Computed values

Within a mean-field microkinetic model on optB88-vdW//rev-vdW-DF2 (worse than guessing on published processes), thermal ALD of Rh on Rh(111) using Rh(acac)(CO)2 and H2 (doses: 10 Pa for 2 s then 100 Pa for 10 s, with 5 s purges, acac: acetylacetonate) (remark: this model missed its lab check; the model has no sink for the precursor's carbon, so any that stays limits growth; unlimited, CVD-like growth from an endless supply of gas, with solid C favoured) is found to have a net Rh growth per cycle (300 °C) of 26 atoms/nm² and a net Rh growth per cycle (400 °C) of 520 atoms/nm².